DFT results

ordered W0.5Mo0.5Al5 [No. 149] | GGA-PBEsol | energy of formation -0.20 eV per atom
La1 O6 Y3 [No. 146] | rSCAN (remark: doubtful: it includes the strain energy of another functional's geometry) | energy of formation -3.85 eV per atom
SrFe2HfO6 [R32] | GGA-PBE (remark: doubtful: it includes the strain energy of another functional's geometry) | energy of formation -2.10 eV per atom
ordered WSe0.5Te1.5 [No. 164] | r2SCAN+rVV10 (remark: doubtful: it includes the strain energy of another functional's geometry) | energy of formation -0.18 eV per atom
Hf1 O8 Si1 Sn2 [No. 35] | GGA-PBEsol | energy of formation -2.36 eV per atom
Ga1 Sb1 Ti1 [No. 43] | MACE-MPA-0 (machine-learned potential) | energy of formation -0.34 eV per atom
S2 Te1 Zn3 [No. 156] | GGA-PBE | energy of formation -0.63 eV per atom
ditungsten nitride (W2N) [No. 166] | LAK (remark: doubtful: it includes the strain energy of another functional's geometry) | energy of formation -0.01 eV per atom [experiment: W2N (Fm-3m): formation enthalpy -17 kcal/mol (298 K)]
Br6 Cs5 Rb1 [No. 164] | GGA-PBEsol | energy of formation -1.90 eV per atom
ordered MoS0.25Te1.75 [No. 156] | MS2 (remark: doubtful: it includes the strain energy of another functional's geometry) | energy of formation -0.36 eV per atom
O7 Te1 Zn4 [No. 216] | SevenNet-l3i5 (machine-learned potential) | energy of formation -1.20 eV per atom
Al1 As5 Ga5 P1 [No. 156] | MACE-MPA-0 (machine-learned potential) | energy of formation -0.38 eV per atom